Computed values

Calculations on MgLa2 in Cmcm (+1% biaxial strain in the (001) plane, other dimensions held) with r2SCAN+D3(BJ) yield a DOS within ~0.2 eV of EF of 1.115 states/eV per atom.
With WC, we obtain for B2 IrY in Pm-3m, No. 221 (remark: doubtful) a DOS within ~0.2 eV of EF of 0.248 states/eV per atom and an average band velocity magnitude at EF of 2.331 10⁵ m/s.
With LDA (VWN), we obtain for VMo2N3 in R32 a DOS within ~0.2 eV of EF of 0.516 states/eV per atom.
Calculations on InYO2 in R-3m with r2SCAN-L yield a DOS within ~0.2 eV of EF of 0.218 states/eV per atom and an average band velocity magnitude at EF of 5.021 10⁵ m/s.
With vdW-DF3-opt1, we obtain for Cu7Te in Fm-3m, No. 225 a DOS within ~0.2 eV of EF of 0.392 states/eV per atom, a shear modulus (VRH average) of 27.87 GPa, a Young's modulus (Voigt–Reuss–Hill average) of 78.21 GPa, an elastic tensor component C11 of 150.2 GPa, an elastic tensor component C12 of 126.5 GPa and an elastic tensor component C44 of 48.72 GPa.
Calculations on TiTaMo6 in Amm2 with AM05 yield a DOS within ~0.2 eV of EF of 0.520 states/eV per atom.
With rVV10, we obtain for Mo5Ta in Cmmm, No. 65 a DOS within ~0.2 eV of EF of 0.508 states/eV per atom.
With OFR2, we obtain for D022-Al3Mg a DOS within ~0.2 eV of EF of 0.378 states/eV per atom and an average band velocity magnitude at EF of 12.11 10⁵ m/s.
Calculations on SnInMg2Sr in I4mm, No. 107 (sheared by +1.8% between the [110] and [001] axes) with HSE yield a DOS within ~0.2 eV of EF of 0.219 states/eV per atom, a strain energy per atom of 0.977 meV/atom and a shear stress of 0.615 GPa.
With GGA-PBEsol, we obtain for ZnNiLa2 in Amm2, No. 38 a DOS within ~0.2 eV of EF of 1.062 states/eV per atom, an average band velocity magnitude at EF of 2.299 10⁵ m/s, a shear modulus (VRH average) of 6.94 GPa, a Young's modulus (Voigt–Reuss–Hill average) of 19.79 GPa, a Voigt-Reuss-Hill Poisson ratio ν_VRH of 0.425 and a polycrystalline longitudinal elastic wave velocity vl of 2.766 km/s.
With WC, we obtain for W4Ti in R-3m, No. 166 (in the TiTa4 lattice) a DOS within ~0.2 eV of EF of 0.591 states/eV per atom.
Calculations on CuRuHf2 in Fm-3m, No. 225 (+0.8% axial strain in the [110] direction) with GGA-PBEsol yield a DOS within ~0.2 eV of EF of 0.732 states/eV per atom, an average band velocity magnitude at EF of 3.813 10⁵ m/s, a strain energy per atom of 0.432 meV/atom and an applied uniaxial stress (σ > 0 for tension) of 1.063 GPa.
With HSE, we obtain for GaZnAuTi in Pmmm, No. 47 a DOS within ~0.2 eV of EF of 0.423 states/eV per atom, an average band velocity magnitude at EF of 5.536 10⁵ m/s, a shear modulus (VRH average) of 55.19 GPa, a Young's modulus (Voigt–Reuss–Hill average) of 144.7 GPa, a Voigt-Reuss-Hill Poisson ratio ν_VRH of 0.311 and a polycrystalline longitudinal elastic wave velocity vl of 4.484 km/s.
With r2SCAN+D3(BJ)+SOC, we obtain for NbTaGe in Fmmm, No. 69 (+2% axial strain in the [001] direction) a DOS within ~0.2 eV of EF of 0.590 states/eV per atom, a strain energy per atom of 5.664 meV/atom and an applied uniaxial stress (σ > 0 for tension) of 5.297 GPa.
With MS-B86bl, we obtain for orthorhombic IrSi a DOS within ~0.2 eV of EF of 0.432 states/eV per atom.
With r2SCAN+SOC, we obtain for PdCuSb2 in P-3m1 a DOS within ~0.2 eV of EF of 0.400 states/eV per atom.